Calculated properties

| compound | case | functional | remark | result |
|---|---|---|---|---|
| CH3OH* → CH2OH* + H* on acac-precovered Mo(110) (2.3 acac/nm²) | 1.75 nm² cell, acac: acetylacetonate | RPBE//rev-vdW-DF2 | not checked against measurements; the layer has a lower arrangement that the search missed | reaction energy for separately adsorbed reactants and products 0.21 eV |
| CO2* → CO* + O* on Rh(211) precovered with 7.5 O/nm² | A = 1.07 nm² | optB88-vdW//rev-vdW-DF2 | not checked against measurements | reaction energy for separately adsorbed reactants and products 0.55 eV |
| α-AlF3(01-12) at its fivefold-coordinated site | ligand transfer F* + HBr → Br* + HF, which hands Br to a top Al atom (originally bonded to 5 F), cell area 1.92 nm² | RPBE//r2SCAN+rVV10 | not checked against measurements; the ligand ends on another atom | reaction energy from the separated reactants to the separated products 0.48 eV |
| α-cristobalite SiO2(101) with 4.9 single Si-OH groups per nm² | reaction O-Si(OEt)3* → O-SiH(OEt)2* + MeCH=O (β-hydride elimination; following O-H* + Si(OEt)4 → O-Si(OEt)3* + EtOH; the grafted Si is bonded to one O of the surface), surface supercell of 1.63 nm² | HSE06-D3(BJ)//r2SCAN+rVV10 | not checked against measurements | energy change of reaction, final state = separated products 2.33 eV; reaction energy with products still adsorbed 1.95 eV; E_des of the gaseous product 0.39 eV |
| amorphous-phase CaMgSi2O6 | reaction Mg-O + HF → Mg-F + H-O of one molecule with one Mg-O bond, at one 2 Å bond picked for a low transition state, with the attacked Mg bonded to 5 O, and the leaving O to 1 Si, 2 Mg and 1 Ca at angles of 93°, 113° and 118° to the bond | rev-vdW-DF2 on r2SCAN+rVV10 geometries | the same calculation in r2SCAN+rVV10 missed its lab check on reaction energies; a learned potential made the glass; other bonds change too; the search is unsure in glasses with a metal; the molecule splits at another bond first; the attacked bond doesn't fully break | reaction energy relative to the gas-phase molecule and the pristine glass (negative = exothermic) -1.30 eV |
| clean Si(001)-(2×1) apart from the reaction site | reaction SiH2Cl* → SiHCl* + H* (decomposition of an adsorbed fragment; the group's H moves to a surface Si atom that is three or more bonds from its site, and its Si atom bonds to a surface Si atom that is two bonds from its site) at the two atoms of one dimer (Si-SiH2Cl and Ge-Cl), surface supercell of 2.36 nm² | rev-vdW-DF2//r2SCAN+rVV10 | not checked against measurements; a bare dimer is flat rather than buckled in some state; the reference surface relaxed to a lower form | energy of the products relative to the reactants -0.26 eV |
| bare monoclinic WO3(001) | reaction AlMe3 → AlMe2* + Me* (dissociative adsorption), surface supercell of 1.08 nm² | HSE06-D3(BJ)//r2SCAN+rVV10 | not checked against measurements | product energy referenced to the separated reactants -0.44 eV |
| reaction Ni(dmap)* → Ni(CH3N(CH3)CH2C(CH3)O)* + H* on Al-terminated Ni2Al3(10-11) | dmap: 1-dimethylamino-2-propoxide | RPBE//rev-vdW-DF2 | this method puts whole depositions too far uphill | reaction energy for separately adsorbed reactants and products 0.55 eV |